Calculated properties

| Formula | Symmetry | System | Theory | Remark | E_vac − E_F [eV] |
|---|---|---|---|---|---|
| lanthanum indium antimonide (La₆In₂Sb) | - | (10-10) film, thickness: approx. 8 Å, indexing: ordered cell | PBEsol | - | 3.16 |
| intermetallic YHf₂Rh₃(110) | P4/mmm | 9.1 Å thick film | PBEsol | - | 3.88 |
| intermetallic TaV₅W₄(101) | P4/mmm | 9.0 Å thick film | PBEsol | - | 4.03 |
| scandium palladium arsenide (ScPd₄As₂) | P4₂/mnm | (001)-oriented surface, 8.0 Å thick film | r2SCAN | - | 4.73 |
| hafnium niobium titanium carbide (Hf₂Nb₃TiC₆) | C2/m | (110)-oriented surface, 9.0 Å thick film | rev-vdW-DF2 | - | 3.72 |
| marcasite FeS₂(100) | - | 4.4 Å thick film | rSCAN | doubtful | 4.83 |
| V2Se3 | P-1 | (100) surface, 12.3 Å film | PBEsol | not the ground state; doubtful | 4.51 |
| hafnium iron germanide (HfFeGe) | P4/nmm | (001)-oriented surface, 12.4 Å thick film | r2SCAN | - | 3.53 |
| intermetallic MgScGa(110) | F4̄3m | 6.8 Å thick film | TM | - | 3.97 |
| intermetallic Ca₄AlSn₃(101) | I4/mcm | 8.0 Å thick film | PBEsol | - | 3.32 |
| hafnium niobium molybdenum carbide (HfNb₂MoC₄) | C2/m | (010)-oriented surface, 7.9 Å thick film | HSE06 | - | 3.63 |
| marcasite-type NiSe₂(100) | Pnnm | 4.8 Å thick film | LDA | - | 4.92 |
| intermetallic RuNi₂Cu₂Al₅ | - | (110) film, thickness: approx. 8 Å, indexing: ordered cell, substitution: Pt for outermost Al | BEEF-vdW | - | 5.15 |
| intermetallic AgIn(100) | P2₁/m | 13.0 Å thick film | PBEsol | - | 4.04 |
| calcium zinc germanide (Ca₅Zn₄Ge) | P4/mmm | (110)-oriented surface, 5.1 Å thick film | r2SCAN+SOC | - | 2.70 |
| Y3PtPd2In3 | P-62m | (10-10) surface, 6.6 Å film | r2SCAN+SOC | - | 3.16 |
| intermetallic Au₅Zn₂Al₂(001) | C2/m | 5.2 Å thick film | PBEsol | - | 4.70 |
| mu-Ni₆Ta₇(101̄1) | - | 4.2 Å thick film | HSE06 | - | 4.28 |
| intermetallic YbAl₃ | - | (311) film, thickness of about 8 Å, with substitution of the outermost Al by In | MS-PBEl | - | 3.47 |
| magnesium lanthanum arsenide (Mg₂LaAs₂) | - | (10-11) film, thickness: approx. 10 Å, indexing: ordered cell, substitution: Bi for outermost As | PBEsol | - | 4.35 |
| Fe5Pt5Pd2 | C2/m | (100) surface, 12.1 Å film | PBEsol | - | 4.87 |
| intermetallic TaRuRhGa(100) | I4̄m2 | 8.2 Å thick film | r2SCAN | - | 4.59 |
| intermetallic CoSn₄(100) | P4/nbm | 12.4 Å thick film | LDA | - | 4.34 |
| intermetallic Ru₂Ni₃Al₅(100) | Cmmm | 8.1 Å thick film | HISS | - | 4.77 |